GaNi₄Sc₂Si₃ (space group P4̄m2) was studied in r2SCAN, where its perceptual lightness L* equals 72, its redness (a*) equals 1, its color parameter b* equals 2 and its chroma C* equals 2.
Ag4Ga (space group Fdd2) was studied in r2SCAN, where its perceptual lightness L* equals 90, its redness (a*) equals -1, its color parameter b* equals 4 and its chroma C* equals 5.
CuAgZn6 (space group P-6m2) was studied in r2SCAN, where its perceptual lightness L* equals 83, its redness (a*) equals -3, its color parameter b* equals -7 and its chroma C* equals 8.
Ni₂BiTe₂ (space group P6₃/mmc) was studied in r²SCAN+rVV10, where its perceptual lightness L* equals 79, its redness (a*) equals 2, its color parameter b* equals 0.00 and its chroma C* equals 2.